{"formula": "neutral complex [Sn(C10H12N2O8)(H2O)2] in water", "case": "square antiprismatic, singlet, ligand bound by 2 amine N and 4 carboxyl O; ligand, in any protonation state: ethylenediaminetetraacetate", "xc": "ωB97M-V/SMD//B3LYP-D4 with no outer waters", "IAO-derived charge on the tin atom [e]": 1.82, "intrinsic atomic orbital charge on the ethylenediaminetetraacetate ligand [e]": -2.14, "mean q_IAO per H₂O ligand [e]": 0.16, "partial charge on the most positive H atom from intrinsic atomic orbital analysis [e]": 0.433}